First-principles data

Compound	Space group	Case	Method	Remark	Result
cubic CaTa₂O₆(100) slab	-	a half layer of CaO₂ termination above 2 O, from the bulk band edges	DFT (r2SCAN)	-	EA 4.08 eV
Ti₂Co₃Ga(10-10) slab	P-3m1	TiCo₂Ga termination above Ti₂Co₂	DFT (r2SCAN)	-	Δz of surface Co (positive away from the slab center) -0.12 angstrom; Δz of surface Ga (positive away from the slab center) -0.10 angstrom; Δz of surface Ti (positive away from the slab center) -0.05 angstrom
BaSm₂CoO₅(011) slab	Immm	a half layer of Ba termination above O	r2SCAN+U	-	Δz of surface Ba (positive away from the slab center) -0.27 angstrom
stannite Ag₂ZnSnS₄(101) slab	-	a half layer of Zn termination above S, from the bulk band edges	DFT (r2SCAN)	-	EA 5.03 eV
orthorhombic PtSi	-	dilute solid solution of tungsten	DFT (r2SCAN)	it replaces Pt	heat of solution ΔH_sol at the solubility limit 0.61 eV; solute misfit volume -0.1 Å³ per solute atom
InF2	C2/c	(111) surface, ending in F over F	DFT (r2SCAN)	-	surface formation energy 0.36 J/m2
Si₂.₆₂₅Fe₀.₃₇₅N₄	P6₃/m	disordered solid solution	hybrid DFT (HSE06)	-	calculated band gap Eg 0.59 eV
YAl₃C₃	P6₃/mmc	V_C⁰, Wyckoff position 4f (1/3, 2/3, 0.09), C-rich conditions	DFT (r2SCAN)	-	defect formation energy (no ionic relaxation) 2.38 eV; change in net magnetisation 0.0 μ_B